Computed values

non-crystalline HfO2 with 6.7 surface OH groups per square nanometer, reaction Si2H6 → SiH3* + SiH3*, 1.19 nm² cell, gas at 10 Pa / transition-state theory on ωB97M-V//r²SCAN+rVV10 (remark: r2SCAN+rVV10 missed its lab check on sticking probabilities; one patch of a glass that a learned potential made; other bonds change too; with estimated vibrations) / log10 of the rate constant from the adsorbed state in s⁻¹ at 250 °C: 2.4
clean (111) surface of copper, reaction HfCp2Me2 → HfC11H13* + CH3* (HfCp2Me2 = bis(cyclopentadienyl)dimethylhafnium) at a full inhibitor layer of acetic acid (bound by AcOH → C2H3O2* + ½ H2; 6.7 per nm²), less one molecule per cell,, 1.48 nm² cell, gas at 10 Pa / transition-state theory on optB88-vdW//r²SCAN+rVV10 (remark: not checked against measurements; an unconfirmed saddle; the inhibitors move aside, over an unknown barrier; with estimated vibrations) / log10 of the rate constant from the adsorbed state in s⁻¹ at 250 °C: -4.6